Computed values

Sb2Te3 (R-3m), two-dimensional structure, 1-layer / r²SCAN+rVV10 / ionization potential: 5.0 eV
FeCo (Cmmm), (010)-oriented surface, 4.0 Å thick / GGA-PBEsol / calculated band gap: 0.0 eV [lab value: bulk FeCo (phase not stated): band gap = 0 eV (metallic, no gap)]
Al2GeSiO7 (Cm), (010)-oriented surface, 11.8 Å thick / PBE0@PBE / electron affinity: 3.2 eV
WSi2 (Fmmm) / DFT-LDA / calculated band gap: 0.0 eV [lab value: WSi2 (hexagonal, P6222): band gap = 0.4 eV (film, thermal gap from intrinsic region above 800 K, metastable phase, sheet resistivity vs temperature)]
Bi5SbSeTe8 (Cm), two-dimensional structure, 1-layer / PBE+D3(BJ) / mean distance to the nearest neighbour: 3.050 Å / height between the outermost atoms: 7.556 Å / lattice constant a: 4.295 Å / lattice constant b: 22.34 Å
3C-SiC, (110)-oriented surface, H-terminated 13.9 Å slab / PET-MAD-S 1.6+D3(BJ) (machine-learned potential) / surface energy relative to the bulk and H2 molecules: 0.271 J/m²
Zn2SSe (R3m), Bi replacing Se (BiSe), Bi doping level: 14.3% / GGA-PBEsol / lattice constant a: 3.899 Å / lattice constant c: 19.39 Å / mean distance from the doped site to its 4 nearest neighbours: 2.603 Å / change in volume per atom: 2.277 %
Cu3Au-type PtNi3 / GGA-PBEsol / net magnetic moment: 0.6 μB per atom [lab value: saturation moment per atom = 0.415 μB (Cu3Au type, 0 K, ordered state)]
Ta2ScLuO8 (C2), neutral vacancy on the Ta sublattice (VTa) (site 1 of 2), 24 atoms/cell / GGA-PBE / mean outward shift of the defect site's first shell of neighbours: 0.269 Å / largest shift of a host atom: 0.411 Å
SnSi5 (P-3m1), P replacing Si (PSi) (site 3 of 5), P doping level: 2.5% / DFT-LDA / density of states within about 0.4 eV of the Fermi level: 0.133 states/eV per atom
Si5Ge4Sn (Imm2), Sb substituting for Ge (next to 4 Ge), 1 in 20 / GGA-PBEsol / calculated gap between filled and empty levels: 0.000 eV
B4P3N, sheet / HSE / electron affinity: 3.5 eV
Sn2CdNi (P-3m1) / PET-OMat-S (machine-learned potential) / shear modulus (Hill average): 28.37 GPa / Young's modulus (Hill average): 74.11 GPa / elastic constant C11: 103.7 GPa / elastic constant C12: 42.87 GPa / elastic constant C13: 44.77 GPa / elastic constant C33: 101.1 GPa
ZnMnF2Cl2 (Cmmm), (100)-oriented surface, 13.6 Å thick / GGA-PBEsol / ionization potential: 6.3 eV
Ge13Si3 (Cm), neutral vacancy on the Si sublattice (VSi) (site 1 of 2), 32 atoms/cell / optB88-vdW / calculated gap between filled and empty levels: 0.000 eV
wolframite WNiO4, (001)-oriented surface, 4.9 Å thick / PBEsol+U (remark: not the ground state; doubtful: it includes the strain energy of another functional's geometry) / surface energy: 1.4 J/m²
Ga4In2P3Sb3 (Pmm2), Cd replacing In (CdIn), on 1 of 4 sublattice sites / MACE-MPA-0 (machine-learned potential) / substitution energy: 0.2 eV
Sn2SSe3 (Pm), two-dimensional structure, 1-layer / PBE0@PBE (remark: doubtful) / electron affinity: 4.8 eV
GaScY2N4 (R-3m), Ca replacing Y (CaY), on 1 of 8 sublattice sites / PET-MAD-S 1.6+D3(BJ) (machine-learned potential) / substitution energy: 1.9 eV
GeSiCSn (P3m1), (11-20)-oriented surface, 7.5 Å thick / GGA-PBE / ionization potential: 4.5 eV
Al2In2BAs5 (Cm), (010)-oriented surface, 6.0 Å thick / HSE06@PBE / ionization potential: 5.4 eV
LaH3 (Fm-3m), (110)-oriented surface, 11.7 Å thick / r²SCAN / ionization potential: 2.9 eV
delta-TiH2 (Fm-3m), Fe substituting for Ti, 1 in 8 / r²SCAN / lattice constant a: 4.385 Å / mean distance from the doped site to its 8 nearest neighbours: 1.865 Å / change in volume per atom: -1.682 %
Mg2Zn2Te3Se (R3m) / r²SCAN+SOC (remark: doubtful: it includes the strain energy of another functional's geometry) / formation energy: -0.8 eV per atom